Simulation summary

an isolated neutral Rb–Y atom pair (energies in the center-of-mass system, collision at zero impact parameter, lowest state found) was studied in scalar-relativistic LDA (remark: not checked against measurements), where its internuclear separation at closest approach for E = 1000 eV equals 0.634 angstrom and its internuclear separation at closest approach for E = 3000 eV equals 0.4544 angstrom.
Within scalar-relativistic PBE0, an isolated neutral Ni–Pb atom pair (energies in the center-of-mass system, collision at zero impact parameter, lowest state found) (remark: not checked against measurements; lacks spin-orbit coupling, which matters here) is found to have an internuclear separation at closest approach for E = 1 eV of 1.905 angstrom, an internuclear separation at closest approach for E = 3 eV of 1.806 angstrom, an internuclear separation at closest approach for E = 10 eV of 1.626 angstrom, an internuclear separation at closest approach for E = 30 eV of 1.406 angstrom, an internuclear separation at closest approach for E = 100 eV of 1.143 angstrom and an internuclear separation at closest approach for E = 300 eV of 0.902 angstrom.
an isolated neutral W–Tl atom pair (energies in the center-of-mass system, collision at zero impact parameter, lowest state found) was studied in scalar-relativistic PBE0 (remark: not checked against measurements; lacks spin-orbit coupling, which matters here), where its internuclear separation at closest approach for E = 1 eV equals 2.213 angstrom, its internuclear separation at closest approach for E = 3 eV equals 2.078 angstrom, its internuclear separation at closest approach for E = 10 eV equals 1.840 angstrom, its internuclear separation at closest approach for E = 30 eV equals 1.580 angstrom and its internuclear separation at closest approach for E = 100 eV equals 1.283 angstrom.
Within scalar-relativistic MP2, an isolated neutral Mn–Cs atom pair (energies in the center-of-mass system, collision at zero impact parameter, lowest state found) (remark: not checked against measurements; far from CCSD(T), as second order isn't enough) is found to have an internuclear separation at closest approach for E = 30 eV of 1.404 angstrom.
Within scalar-relativistic CCSD(T), an isolated neutral Mg–Sr atom pair (energies in the center-of-mass system, collision at zero impact parameter, lowest state found) (remark: not checked against measurements; less sure, as one determinant describes the pair poorly) is found to have an internuclear separation at closest approach for E = 10 eV of 1.750 angstrom and an internuclear separation at closest approach for E = 30 eV of 1.360 angstrom.
Within scalar-relativistic LDA, an isolated neutral Cs–Hf atom pair (energies in the center-of-mass system, collision at zero impact parameter, lowest state found) (remark: not checked against measurements; lacks spin-orbit coupling, which matters here) is found to have an internuclear separation at closest approach for E = 1 eV of 2.331 angstrom, an internuclear separation at closest approach for E = 3 eV of 2.140 angstrom, an internuclear separation at closest approach for E = 10 eV of 1.870 angstrom, an internuclear separation at closest approach for E = 30 eV of 1.592 angstrom and an internuclear separation at closest approach for E = 100 eV of 1.276 angstrom.
Within scalar-relativistic Hartree-Fock, an isolated neutral P–S atom pair (energies in the center-of-mass system, collision at zero impact parameter, lowest state found) (remark: not checked against measurements) is found to have an internuclear separation at closest approach for E = 1000 eV of 0.4243 angstrom and an internuclear separation at closest approach for E = 3000 eV of 0.2576 angstrom.
Within scalar-relativistic r²SCAN, an isolated pair of neutral Mn and Sn atoms (lowest electronic state found, head-on collision, by centre-of-mass energy) (remark: not checked against measurements) is found to have an internuclear separation at closest approach for E = 1000 eV of 0.612 angstrom and an internuclear separation at closest approach for E = 3000 eV of 0.4348 angstrom.
an isolated neutral Ni–Br atom pair (energies in the center-of-mass system, collision at zero impact parameter, lowest state found) was studied in scalar-relativistic MP2 (remark: not checked against measurements), where its internuclear separation at closest approach for E = 1000 eV equals 0.575 angstrom.
an isolated neutral H–Cu atom pair (energies in the center-of-mass system, collision at zero impact parameter, lowest state found) was studied in scalar-relativistic Hartree-Fock (remark: not checked against measurements), where its internuclear separation at closest approach for E = 1 eV equals 1.088 angstrom, its internuclear separation at closest approach for E = 3 eV equals 0.979 angstrom, its internuclear separation at closest approach for E = 10 eV equals 0.797 angstrom, its internuclear separation at closest approach for E = 30 eV equals 0.605 angstrom, its internuclear separation at closest approach for E = 100 eV equals 0.4186 angstrom and its internuclear separation at closest approach for E = 300 eV equals 0.2813 angstrom.
an isolated neutral B–Sb atom pair (energies in the center-of-mass system, collision at zero impact parameter, lowest state found) was studied in scalar-relativistic Hartree-Fock (remark: not checked against measurements), where its internuclear separation at closest approach for E = 1000 eV equals 0.4033 angstrom and its internuclear separation at closest approach for E = 3000 eV equals 0.2546 angstrom.
an isolated pair of neutral S and Ca atoms (lowest electronic state found, head-on collision, by centre-of-mass energy) was studied in scalar-relativistic ωB97M-V (remark: not checked against measurements), where its internuclear separation at closest approach for E = 1 eV equals 1.758 angstrom, its internuclear separation at closest approach for E = 3 eV equals 1.680 angstrom, its internuclear separation at closest approach for E = 10 eV equals 1.504 angstrom, its internuclear separation at closest approach for E = 30 eV equals 1.232 angstrom, its internuclear separation at closest approach for E = 100 eV equals 0.955 angstrom and its internuclear separation at closest approach for E = 300 eV equals 0.701 angstrom.